Relaxed structures from a DFT study of As on Ga's site at the P core of the 30° Shockley partial in GaP (F-43m)

They can include metastable forms and reference structures, such as a clean host or a free molecule. Learned potentials proposed many of the starting structures, and made any amorphous part.

The defect in the dipole's cell (AsGa287P288), relaxed in r2SCAN:
576
Lattice="20.6184 -18.908 0.9328 19.5518 18.908 -0.8187 0 0 15.4207" pbc="T T T"
P 12.018 9.036 -0.337
Ga 27.626 9.851 -0.278
P 16.536 5.895 -0.171
Ga 25.446 6.681 -0.195
P 18.745 9.035 -0.152
P 25.417 9.04 -0.2
Ga 14.263 9.821 -0.219
P 14.287 12.186 -0.193
P 21.076 2.743 -0.064
Ga 16.609 3.54 -0.107
Ga 23.294 3.533 -0.089
P 23.229 5.892 -0.142
Ga 18.771 6.677 -0.139
Ga 20.975 9.82 -0.147
P 20.98 12.18 -0.114
Ga 16.53 12.968 -0.121
Ga 23.205 12.969 -0.145
P 23.239 15.329 -0.07
Ga 21.187 0.386 0.046
P 16.592 15.328 -0.036
Ga 18.834 16.129 -0.01
P 12.328 -0.416 0.107
Ga 14.557 0.411 0.063
Ga 25.83 -2.749 0.232
Ga 12.427 -2.816 0.279
P 28.17 -6.678 0.392
Ga 10.285 -5.951 0.419
P 10.246 -3.609 0.394
P 30.427 -3.454 0.391
Ga 30.409 -5.84 0.484
P 8.067 -6.713 0.567
Ga 5.904 -2.784 0.682
Ga 32.694 -2.704 0.83
P 6.081 -0.419 0.864
Ga 3.878 0.395 0.929
P 39.631 -0.411 1.079
Ga 37.433 0.395 1.13
P 32.867 -0.358 1.233
P 4.079 2.759 1.164
Ga 6.338 3.532 1.231
P 6.389 5.897 1.33
Ga 33.165 3.602 1.443
P 33.202 5.952 1.477
Ga 8.638 6.652 1.504
P 30.953 2.886 1.61
Ga 28.762 6.738 1.609
P 28.743 9.086 1.628
Ga 10.896 9.855 1.564
P 9.077 -0.503 1.748
P 10.991 2.667 1.66
P 13.152 5.87 1.668
P 26.563 5.906 1.724
Ga 15.402 6.667 1.743
P 15.384 9.03 1.722
Ga 24.309 9.822 1.738
P 17.73 2.748 1.843
P 24.41 2.747 1.841
Ga 13.258 3.509 1.757
Ga 26.619 3.543 1.777
P 19.89 5.89 1.796
Ga 22.116 6.676 1.786
P 22.087 9.034 1.777
Ga 17.625 9.817 1.773
P 17.64 12.18 1.807
P 24.304 12.18 1.77
Ga 19.874 12.97 1.824
P 28.887 -0.394 1.883
Ga 24.539 0.388 1.938
Ga 19.958 3.533 1.852
P 19.928 15.332 1.906
Ga 22.161 16.132 1.885
P 15.638 -0.403 2.007
P 22.326 -0.405 1.973
As 11.173 0.321 2.022
Ga 17.86 0.394 1.977
P 18.011 -16.144 2.126
Ga 20.235 -15.347 2.097
P 20.237 -3.546 2.105
Ga 15.772 -2.765 2.121
Ga 22.462 -2.762 2.11
P 20.297 -12.985 2.17
Ga 15.864 -12.182 2.222
Ga 22.528 -12.199 2.184
P 15.869 -9.825 2.241
P 22.552 -9.837 2.207
Ga 18.09 -9.047 2.203
P 18.07 -6.687 2.183
P 24.78 -6.694 2.223
Ga 13.603 -5.922 2.25
Ga 20.294 -5.906 2.172
P 13.56 -3.555 2.199
P 26.975 -3.541 2.2
Ga 29.206 -2.713 2.241
Ga 30.939 0.627 2.242
Ga 24.787 -9.057 2.252
Ga 27.017 -5.903 2.292
Ga 9.177 -2.792 2.343
P 29.284 -9.875 2.397
Ga 11.41 -9.044 2.353
P 11.383 -6.683 2.359
P 31.535 -6.673 2.447
Ga 6.968 -5.94 2.518
P 6.982 -3.588 2.581
Ga 33.787 -5.914 2.657
P 33.839 -3.552 2.74
Ga 36.105 -2.78 2.832
P 2.773 -0.405 2.853
Ga 0.562 0.398 2.913
Ga 7.225 0.42 2.855
P 36.334 -0.421 3.037
Ga 34.143 0.359 3.131
P 7.471 2.748 3.193
P 34.249 2.75 3.327
Ga 32.095 6.731 3.417
Ga 9.744 3.429 3.533
Ga 29.888 3.699 3.548
P 9.782 5.819 3.461
P 29.859 6.023 3.537
P 12.017 9.037 3.518
Ga 12.015 6.66 3.573
Ga 14.26 9.825 3.638
Ga 27.636 9.839 3.578
P 14.373 2.748 3.727
P 27.73 2.757 3.698
P 16.534 5.892 3.688
P 23.234 5.892 3.711
Ga 18.77 6.676 3.717
Ga 25.452 6.685 3.658
P 18.745 9.034 3.703
P 25.42 9.043 3.655
Ga 20.975 9.82 3.708
P 14.281 12.192 3.664
P 20.982 12.181 3.742
Ga 16.525 12.97 3.737
Ga 23.208 12.97 3.715
Ga 27.803 0.373 3.826
P 21.08 2.744 3.788
Ga 16.614 3.539 3.758
Ga 23.296 3.532 3.763
P 16.579 15.331 3.827
P 23.251 15.334 3.791
Ga 18.821 16.131 3.846
P 18.999 -0.403 3.9
P 25.608 -0.408 3.903
Ga 14.535 0.408 3.919
Ga 21.211 0.387 3.887
P 21.34 -16.141 4.017
Ga 23.58 -15.349 4.029
P 16.9 -3.549 4.044
Ga 19.116 -2.761 4.02
Ga 16.904 -15.351 4.069
P 16.964 -12.985 4.133
P 23.644 -12.986 4.112
Ga 19.186 -12.198 4.104
P 19.202 -9.835 4.128
Ga 21.43 -9.052 4.13
P 21.415 -6.692 4.108
Ga 16.953 -5.91 4.108
Ga 23.646 -5.912 4.135
P 23.591 -3.553 4.06
Ga 12.428 -2.809 4.12
Ga 25.821 -2.758 4.094
P 12.282 -0.405 4.062
Ga 25.885 -12.205 4.18
P 12.54 -9.83 4.248
P 25.917 -9.838 4.194
Ga 14.757 -9.05 4.177
P 14.736 -6.693 4.161
P 28.173 -6.674 4.246
P 30.44 -3.45 4.241
Ga 28.161 -9.053 4.297
Ga 10.263 -5.901 4.305
Ga 30.414 -5.837 4.337
P 10.213 -3.513 4.326
P 8.064 -6.716 4.43
Ga 5.925 -2.788 4.556
Ga 32.729 -2.735 4.672
P 6.119 -0.421 4.745
Ga 31.006 0.624 4.723
Ga 3.899 0.4 4.793
P 39.594 -0.407 4.931
Ga 37.389 0.396 5.002
P 4.078 2.764 5.024
P 33.053 -0.415 5.076
Ga 6.328 3.551 5.113
P 6.388 5.91 5.188
Ga 33.185 3.607 5.273
P 33.209 5.955 5.322
P 30.988 2.87 5.425
Ga 8.644 6.651 5.358
Ga 10.895 9.858 5.419
P 10.941 2.677 5.526
P 13.153 5.874 5.528
Ga 28.757 6.738 5.491
P 28.744 9.081 5.494
Ga 13.198 3.509 5.617
Ga 26.61 3.544 5.613
P 19.892 5.889 5.65
P 26.558 5.905 5.58
Ga 15.398 6.669 5.601
Ga 22.116 6.672 5.639
P 15.385 9.031 5.576
P 22.082 9.029 5.631
Ga 17.624 9.816 5.628
Ga 24.304 9.81 5.595
P 24.292 12.165 5.631
P 29.063 -0.343 5.73
P 17.741 2.748 5.699
P 24.403 2.746 5.697
Ga 19.964 3.533 5.707
P 17.64 12.177 5.66
Ga 19.872 12.968 5.678
Ga 22.148 16.134 5.738
P 15.682 -0.41 5.828
P 22.306 -0.408 5.838
Ga 17.889 0.393 5.809
Ga 24.508 0.386 5.816
P 19.921 15.329 5.755
P 18 -16.142 5.983
Ga 20.227 -15.346 5.954
P 20.294 -12.983 6.025
Ga 22.526 -12.196 6.04
P 18.069 -6.687 6.039
Ga 20.292 -5.906 6.028
P 13.583 -3.564 6.032
P 20.234 -3.547 5.961
Ga 15.788 -2.77 5.964
Ga 22.457 -2.765 5.967
Ga 15.869 -12.181 6.073
P 15.871 -9.825 6.096
P 22.552 -9.833 6.063
Ga 24.789 -9.051 6.111
Ga 18.091 -9.046 6.058
P 24.787 -6.686 6.079
Ga 13.617 -5.931 6.091
Ga 27.026 -5.889 6.146
P 26.996 -3.523 6.053
Ga 29.234 -2.68 6.089
Ga 11.116 0.376 6.07
P 29.284 -9.875 6.248
Ga 11.422 -9.083 6.186
P 11.411 -6.735 6.176
P 31.531 -6.67 6.303
Ga 6.954 -5.969 6.385
Ga 9.154 -2.888 6.378
Ga 33.782 -5.911 6.52
P 6.947 -3.623 6.469
P 33.825 -3.548 6.616
Ga 36.086 -2.767 6.695
P 2.741 -0.403 6.686
Ga 0.545 0.402 6.744
Ga 7.056 0.405 6.766
P 36.262 -0.402 6.921
Ga 34.054 0.422 7.046
P 7.453 2.736 7.048
P 9.137 -0.605 7.099
P 34.233 2.788 7.192
P 9.767 5.844 7.328
Ga 32.094 6.713 7.271
Ga 9.744 3.463 7.375
Ga 29.894 3.589 7.383
P 29.875 5.947 7.385
Ga 12.009 6.666 7.427
P 12.016 9.042 7.372
Ga 27.625 9.83 7.436
P 27.71 2.77 7.544
P 16.539 5.896 7.541
Ga 25.445 6.673 7.516
P 25.415 9.029 7.512
Ga 14.261 9.823 7.492
P 14.285 12.187 7.516
Ga 27.878 0.417 7.622
P 14.38 2.741 7.563
P 21.079 2.742 7.646
Ga 16.607 3.542 7.605
Ga 23.295 3.531 7.621
P 23.228 5.888 7.568
Ga 18.772 6.677 7.571
P 18.743 9.034 7.559
Ga 20.972 9.817 7.564
P 20.971 12.175 7.599
Ga 16.527 12.968 7.588
Ga 23.193 12.961 7.573
P 23.212 15.319 7.65
P 25.663 -0.396 7.733
P 16.583 15.328 7.671
Ga 18.822 16.131 7.698
P 12.473 -0.453 7.819
P 18.986 -0.402 7.763
Ga 14.627 0.396 7.754
Ga 21.196 0.384 7.751
P 21.334 -16.139 7.87
Ga 16.901 -15.343 7.929
Ga 23.573 -15.344 7.889
P 16.898 -3.549 7.902
P 23.596 -3.546 7.914
Ga 19.112 -2.76 7.876
Ga 25.828 -2.75 7.942
P 16.96 -12.979 7.992
P 23.642 -12.982 7.966
Ga 19.183 -12.194 7.961
Ga 25.886 -12.208 8.044
P 19.201 -9.831 7.984
Ga 14.752 -9.056 8.032
Ga 21.429 -9.049 7.986
P 14.733 -6.696 8.017
P 21.416 -6.687 7.964
Ga 16.95 -5.91 7.965
Ga 23.648 -5.907 7.99
Ga 12.487 -2.823 7.976
P 12.537 -9.844 8.105
P 25.917 -9.84 8.053
P 28.17 -6.676 8.101
Ga 10.318 -6.068 8.147
P 30.427 -3.451 8.101
Ga 28.16 -9.055 8.152
Ga 30.409 -5.838 8.194
P 10.344 -3.754 8.154
P 8.071 -6.738 8.286
Ga 5.866 -2.785 8.421
Ga 32.695 -2.702 8.54
P 5.91 -0.416 8.615
Ga 3.757 0.415 8.669
P 39.608 -0.409 8.773
Ga 37.416 0.397 8.83
P 32.871 -0.356 8.942
P 4.055 2.767 8.886
Ga 6.329 3.523 8.977
P 6.385 5.892 9.051
Ga 33.165 3.602 9.154
P 33.2 5.953 9.189
Ga 8.635 6.662 9.22
P 10.991 2.687 9.342
P 30.953 2.885 9.321
Ga 28.76 6.725 9.32
P 28.747 9.069 9.34
Ga 10.894 9.859 9.274
P 9.217 -0.618 9.377
P 13.166 5.89 9.375
P 26.561 5.898 9.435
P 15.388 9.039 9.432
Ga 24.306 9.814 9.449
Ga 13.216 3.529 9.451
Ga 26.618 3.537 9.489
P 19.892 5.891 9.505
Ga 15.405 6.679 9.454
Ga 22.116 6.673 9.496
P 22.084 9.031 9.487
Ga 17.625 9.821 9.484
P 17.635 12.18 9.518
P 24.3 12.17 9.48
Ga 19.865 12.968 9.536
P 28.888 -0.394 9.595
P 17.736 2.749 9.552
P 24.408 2.744 9.553
Ga 19.958 3.534 9.561
P 19.905 15.327 9.616
Ga 22.127 16.13 9.599
P 15.694 -0.405 9.709
P 22.32 -0.405 9.688
Ga 11.314 0.358 9.698
Ga 17.89 0.394 9.685
Ga 24.534 0.385 9.651
P 18.002 -16.142 9.835
Ga 20.225 -15.342 9.808
P 20.233 -3.544 9.819
Ga 15.792 -2.765 9.827
Ga 22.458 -2.762 9.822
P 20.293 -12.981 9.88
Ga 15.862 -12.18 9.934
Ga 22.524 -12.195 9.896
P 22.549 -9.834 9.918
Ga 18.087 -9.044 9.915
P 18.066 -6.684 9.898
P 24.779 -6.692 9.936
Ga 20.29 -5.904 9.884
P 13.595 -3.575 9.905
P 26.974 -3.541 9.911
P 15.866 -9.821 9.957
Ga 24.786 -9.055 9.968
Ga 13.622 -5.934 9.956
Ga 27.016 -5.903 10.004
Ga 9.207 -2.913 10.031
Ga 29.206 -2.712 9.952
Ga 30.941 0.627 9.953
P 29.28 -9.867 10.108
Ga 11.431 -9.107 10.061
P 11.429 -6.772 10.067
P 31.534 -6.669 10.157
Ga 6.963 -5.951 10.231
P 6.977 -3.602 10.293
Ga 33.786 -5.912 10.367
P 33.837 -3.55 10.45
Ga 36.102 -2.778 10.543
Ga 7.215 0.334 10.483
P 2.67 -0.409 10.568
Ga 0.493 0.404 10.625
P 36.335 -0.42 10.749
Ga 34.144 0.36 10.843
P 7.507 2.681 10.883
P 34.246 2.752 11.04
Ga 32.098 6.724 11.139
Ga 9.777 3.444 11.192
P 9.778 5.833 11.171
P 12.018 9.044 11.227
Ga 29.888 3.697 11.26
P 29.859 6.02 11.251
Ga 12.013 6.667 11.274
Ga 14.261 9.829 11.348
Ga 27.634 9.832 11.285
P 14.372 2.746 11.412
P 27.729 2.756 11.41
P 16.539 5.895 11.394
P 23.232 5.889 11.422
Ga 18.771 6.676 11.426
Ga 25.45 6.681 11.368
P 18.745 9.034 11.413
P 25.419 9.037 11.365
Ga 20.974 9.819 11.418
P 14.28 12.195 11.375
Ga 16.523 12.972 11.449
Ga 23.201 12.968 11.422
Ga 27.802 0.372 11.539
P 21.077 2.743 11.5
Ga 16.601 3.539 11.457
Ga 23.293 3.53 11.475
P 20.978 12.178 11.45
P 16.575 15.332 11.54
P 23.237 15.326 11.49
P 18.991 -0.4 11.63
P 25.606 -0.408 11.616
Ga 14.55 0.394 11.6
Ga 21.204 0.386 11.608
Ga 18.814 16.131 11.562
P 21.321 -16.138 11.729
Ga 23.562 -15.341 11.747
Ga 19.112 -2.758 11.738
P 12.367 -0.426 11.675
Ga 16.9 -15.349 11.782
P 16.96 -12.983 11.847
P 23.637 -12.98 11.825
Ga 19.183 -12.196 11.817
P 19.199 -9.833 11.841
Ga 21.427 -9.051 11.843
P 21.411 -6.69 11.821
Ga 16.95 -5.904 11.827
Ga 23.644 -5.91 11.847
P 23.588 -3.551 11.773
P 16.897 -3.544 11.767
Ga 12.452 -2.789 11.81
Ga 25.819 -2.759 11.805
Ga 25.885 -12.213 11.899
P 25.917 -9.843 11.909
Ga 14.755 -9.044 11.897
P 14.734 -6.685 11.887
P 12.544 -9.84 11.98
Ga 28.16 -9.054 12.011
P 28.173 -6.675 11.959
Ga 10.299 -5.976 11.979
Ga 30.413 -5.838 12.049
P 10.284 -3.637 11.967
P 30.44 -3.45 11.953
P 8.075 -6.728 12.132
Ga 5.901 -2.767 12.254
Ga 32.73 -2.735 12.384
P 6.008 -0.407 12.393
Ga 31.008 0.623 12.436
Ga 3.832 0.395 12.469
P 39.581 -0.408 12.664
Ga 37.38 0.395 12.726
P 4.068 2.755 12.724
P 33.057 -0.415 12.789
Ga 6.344 3.492 12.797
P 6.393 5.87 12.893
Ga 33.185 3.608 12.99
P 33.208 5.957 13.046
P 30.988 2.869 13.138
Ga 8.64 6.642 13.063
Ga 10.894 9.854 13.129
P 9.061 -0.569 13.222
P 10.986 2.696 13.188
P 13.166 5.89 13.227
Ga 28.757 6.742 13.203
P 28.743 9.086 13.207
Ga 13.209 3.53 13.297
Ga 26.61 3.545 13.325
P 26.558 5.907 13.291
Ga 15.406 6.679 13.305
Ga 22.116 6.673 13.35
P 15.39 9.039 13.285
P 22.084 9.031 13.341
Ga 17.628 9.82 13.337
Ga 24.306 9.816 13.303
P 24.3 12.171 13.333
P 29.064 -0.344 13.441
P 17.732 2.748 13.405
P 24.402 2.746 13.408
Ga 19.958 3.532 13.417
P 19.891 5.889 13.36
P 17.643 12.18 13.37
Ga 19.875 12.97 13.388
Ga 22.156 16.132 13.442
Ga 11.112 0.353 13.526
Ga 17.862 0.394 13.54
Ga 24.506 0.387 13.529
P 19.926 15.33 13.466
P 15.644 -0.4 13.56
P 22.303 -0.407 13.555
P 17.995 -16.142 13.696
Ga 20.221 -15.345 13.668
P 20.291 -12.983 13.738
Ga 20.29 -5.905 13.742
P 20.231 -3.546 13.678
Ga 15.773 -2.76 13.684
Ga 22.455 -2.764 13.681
Ga 15.868 -12.178 13.789
Ga 22.523 -12.195 13.753
P 15.869 -9.821 13.814
P 22.551 -9.832 13.774
Ga 24.789 -9.051 13.821
Ga 18.089 -9.044 13.773
P 18.066 -6.684 13.756
P 24.787 -6.686 13.789
Ga 13.605 -5.907 13.815
P 13.561 -3.536 13.758
P 26.996 -3.523 13.764
Ga 29.235 -2.68 13.801
Ga 11.42 -9.069 13.914
P 11.404 -6.721 13.908
Ga 27.026 -5.89 13.858
Ga 9.165 -2.781 13.884
P 29.283 -9.881 13.964
P 31.531 -6.673 14.015
Ga 6.961 -5.944 14.077
P 6.974 -3.602 14.142
Ga 33.782 -5.912 14.232
P 33.826 -3.549 14.329
Ga 36.087 -2.768 14.411
P 2.759 -0.407 14.407
Ga 7.254 0.328 14.359
Ga 0.56 0.399 14.471
P 36.265 -0.405 14.645
P 7.47 2.687 14.749
Ga 34.056 0.419 14.764
P 34.235 2.784 14.906
Ga 9.719 3.436 14.989
P 9.78 5.823 15.043
Ga 32.09 6.728 14.991
Ga 29.894 3.594 15.095
P 29.875 5.953 15.097
Ga 12.017 6.658 15.128
Ga 27.88 0.419 15.331
P 14.372 2.75 15.264
P 27.711 2.773 15.255
P 25.667 -0.395 15.442
P 18.972 -0.401 15.483
P 21.34 -16.141 15.579
Ga 16.902 -15.346 15.643
Ga 23.581 -15.349 15.59
P 16.886 -3.544 15.619
P 23.599 -3.546 15.624
Ga 19.105 -2.76 15.592
P 16.962 -12.981 15.703
P 23.645 -12.987 15.676
Ga 19.184 -12.196 15.673
Ga 25.89 -12.217 15.739
P 19.203 -9.833 15.695
Ga 14.748 -9.045 15.748
Ga 21.431 -9.05 15.697
P 14.723 -6.684 15.736
P 21.418 -6.689 15.674
Ga 16.943 -5.906 15.681
Ga 23.65 -5.907 15.7
P 12.529 -9.824 15.834
P 25.918 -9.846 15.758
Ga 28.16 -9.058 15.862
